r²SCAN run on PbIn₂HgI₄ [C2/m] finished: mean distance from I to its 2 nearest neighbours = 3.250 Å
HSE06+D3 run on Zr₄N₄AtI₃ [Fmm2] finished: mean distance from I to its 2 nearest neighbours = 2.960 Å